reaction Mo(N(CH3)2)* + H* → Mo* + HN(CH3)2* on Mo(110) | rev-vdW-DF2 (remark: the saddle is only one stage's, and another may be higher; DFT didn't follow the whole path) | Mo–N distance in the transition state, breaking bond 2.22 angstrom | TS N···H distance (bond formation) 1.40 angstrom | ν$_{imag}$ of the transition state (magnitude, slab frozen) 1175 1/cm | transition-state net Bader charge of the adsorbate -0.19 e | ZPE correction to the forward barrier -0.03 eV
reaction Mo((CH3)3CN)2(N(CH3)2)2(NH)* + H* → Mo((CH3)3CN)2(N(CH3)2)(NH)* + HN(CH3)2* on Mo/N-terminated β-Mo2N(001) | rev-vdW-DF2 | Mo–N distance in the transition state, breaking bond 2.44 angstrom | TS N···H distance (bond formation) 1.33 angstrom | ν$_{imag}$ of the transition state (magnitude, slab frozen) 1033 1/cm | transition-state net Bader charge of the adsorbate -1.11 e | ZPE correction to the forward barrier 0.03 eV